When Y5RuCu4 in P4/mmm is calculated with r2SCAN meta-GGA, the interband ε2 (0.5 eV) is 71, the interband ε2 (0.75 eV) is 41, the interband ε2 (1 eV) is 28, the interband ε2 (1.25 eV) is 15, the interband ε2 (1.5 eV) is 12 and the interband ε2 (2 eV) is 11.

When Ba2AgAu4Zn3 in P-4m2 is calculated with r2SCAN meta-GGA, the interband ε2 (3 eV) is 4.5 and the interband ε2 (5 eV) is 5.6.

When W2NiB2 in P4/mbm is calculated with r2SCAN meta-GGA, the interband ε2 (0.5 eV) is 54, the interband ε2 (0.75 eV) is 39, the interband ε2 (1 eV) is 35, the interband ε2 (1.25 eV) is 29, the interband ε2 (1.5 eV) is 30 and the interband ε2 (2 eV) is 26.

When YSc2NiCu2Al3 in Amm2 is calculated with r2SCAN meta-GGA, the interband ε2 (3 eV) is 11 and the interband ε2 (5 eV) is 8.0.

We ran r2SCAN meta-GGA on the scandium iron germanide Sc4Fe7Ge6 in Im-3m and found that its interband ε2 (0.5 eV) is 66, its interband ε2 (0.75 eV) is 47, its interband ε2 (1 eV) is 42, its interband ε2 (1.25 eV) is 36, its interband ε2 (1.5 eV) is 22 and its interband ε2 (2 eV) is 18.

We ran r2SCAN meta-GGA on BaPdSn2 in Cmcm and found that its interband ε2 (0.5 eV) is 41, its interband ε2 (0.75 eV) is 25, its interband ε2 (1 eV) is 19, its interband ε2 (1.25 eV) is 14, its interband ε2 (1.5 eV) is 13 and its interband ε2 (2 eV) is 11.

When the gold tin selenide AuSnSe2 in R-3m is calculated with r2SCAN+rVV10, the interband ε2 (0.5 eV) is 0.00, the interband ε2 (0.75 eV) is 0.00, the interband ε2 (1 eV) is 0.00, the interband ε2 (1.25 eV) is 0.13, the interband ε2 (1.5 eV) is 0.63 and the interband ε2 (2 eV) is 5.7.

When Pd2Cu3Au intermetallic in P4/mmm is calculated with r2SCAN meta-GGA, the interband ε2 (0.5 eV) is 43, the interband ε2 (0.75 eV) is 38, the interband ε2 (1 eV) is 37, the interband ε2 (1.25 eV) is 31, the interband ε2 (1.5 eV) is 25 and the interband ε2 (2 eV) is 15.

When Sc5Mg2Pd2Ga intermetallic in P4/mbm is calculated with r2SCAN meta-GGA, the interband ε2 (0.5 eV) is 76, the interband ε2 (0.75 eV) is 48, the interband ε2 (1 eV) is 33, the interband ε2 (1.25 eV) is 21, the interband ε2 (1.5 eV) is 18 and the interband ε2 (2 eV) is 16.

When Ca3Pd5Zn2 intermetallic in P4/mbm is calculated with r2SCAN meta-GGA, the interband ε2 (0.5 eV) is 60, the interband ε2 (0.75 eV) is 36, the interband ε2 (1 eV) is 34, the interband ε2 (1.25 eV) is 23, the interband ε2 (1.5 eV) is 15 and the interband ε2 (2 eV) is 13.

When Mg2HfPt9 intermetallic in P4/mmm is calculated with r2SCAN meta-GGA, the interband ε2 (3 eV) is 14 and the interband ε2 (5 eV) is 8.4.

When IrCuSn4 intermetallic in I41/amd is calculated with r2SCAN meta-GGA, the interband ε2 (3 eV) is 14 and the interband ε2 (5 eV) is 9.8.

When Zr2TaAl in P4/mmm is calculated with r2SCAN meta-GGA, the interband ε2 (0.5 eV) is 46, the interband ε2 (0.75 eV) is 32, the interband ε2 (1 eV) is 27, the interband ε2 (1.25 eV) is 21, the interband ε2 (1.5 eV) is 22 and the interband ε2 (2 eV) is 19.

When Ir2Pt in Immm is calculated with r2SCAN meta-GGA, the interband ε2 (3 eV) is 16 and the interband ε2 (5 eV) is 5.1.

When MgRhAg in P3m1 is calculated with r2SCAN meta-GGA, the interband ε2 (3 eV) is 11 and the interband ε2 (5 eV) is 3.6.

We ran r2SCAN meta-GGA on Ti2Ni2PdPtAl2 in P-4m2 and found that its interband ε2 (0.5 eV) is 52, its interband ε2 (0.75 eV) is 40, its interband ε2 (1 eV) is 23, its interband ε2 (1.25 eV) is 14, its interband ε2 (1.5 eV) is 18 and its interband ε2 (2 eV) is 14.